First-principles data

SevenNet-0+D3(BJ) (machine-learned potential) gives CaMgSeS (space group Amm2) (remark: doubtful: the cell and its end members may not have kept one structure) an energy of mixing from CaMgS2 and CaMgSe2 in the Cmcm structure of 16.09 meV/atom.
LDA predicts that Mg2Ca2SeS3 (space group Amm2, no. 38) (remark: doubtful: the cell and its end members may not have kept one structure) has an energy of mixing from CaMgS2 and CaMgSe2 in the Cmcm structure of 6.824 meV/atom.